DFT results

| Formula | Space group | Case | Method | Remark | Result |
|---|---|---|---|---|---|
| Ni2CuSn | I4/mmm, No. 139 | +2% biaxial strain in the (001) plane | r²SCAN | - | wavenumber of the lowest-lying optical phonon at the Brillouin zone centre (negative if imaginary) 151.7 cm⁻¹ |
| BiSbSe3 | P21/m | - | HSE06 | - | formation enthalpy -0.3 eV per atom |
| MgAg2SiTe4 | I-42m | -3% biaxial strain in the (100) plane | PBEsol | without LO-TO splitting | ω_max(Γ) 348 cm⁻¹ |
| ZnWN2 | P63mc, No. 186 | - | LDA (VWN) | - | density of states within about 0.2 eV of the Fermi energy 0.038 states/eV per atom |
| ordered Si0.5Ge0.125Sn0.375 | Cmm2, No. 35 | +4.5% biaxial strain in the (001) plane | PET-MAD-S 1.6 (machine-learned potential) | - | strain energy 31.02 meV atom⁻¹; average in-plane normal stress (+ tensile, − compressive) 4.159 GPa |
| RbCaH2F | P4/mmm, No. 123 | - | PBEsol | - | static dielectric constant κ 13 |
| HfV2Ga4 | I4/mmm, No. 139 | - | HSE06 | - | cell volume per atom 15 Å^3/atom |
| La3FeGe | P4mm, No. 99 | on the lattice of La3FeSn | AM05 | - | density of states within about 0.2 eV of the Fermi energy 0.547 states/eV per atom |